Computed values

Crystal & Symmetry & experimental value & Method & Cohesive energy per atom [eV per atom] \\
\hline
BiBa$_2$Br & C2/m & - & AFQMC & 3.625 \\
GaB$_4$N$_3$P$_2$ & Imm2 & - & AFQMC & 5.116 \\
TeAsBr & P6$_3$mc & - & AFQMC & 2.504 \\
MgB$_2$C$_2$ & Pnnm & - & AFQMC & 5.917 \\
wurtzite GaP & P63mc & GaP (sphalerite, F-43m): cohesive energy 168.8 kcal/mol (heat of atomization from formation and evaporation heats) & AFQMC & 3.758 \\
NaSbO$_2$ & C2/c & - & AFQMC & 3.964 \\
MgCN$_2$ & R-3m & - & AFQMC & 5.382 \\
Mg$_2$SeTe & R3m & - & AFQMC & 3.303 \\
LiNbO3-type ZnGeO3 & R3c & - & AFQMC & 4.488 \\
Sr$_2$SeH$_2$ & I4/mmm & - & AFQMC & 3.414 \\
SnRbH & P2$_1$/m & - & AFQMC & 2.429 \\
Be$_4$S$_3$O & P-43m & - & AFQMC & 4.773 \\
InHCl & I4/mmm & - & AFQMC & 2.750 \\
MgB$_2$SiN$_4$ & I-42m & - & AFQMC & 5.611 \\
Li$_5$PTe & P4/mmm & - & AFQMC & 2.905 \\
LiSH & Ama2 & - & AFQMC & 3.243 \\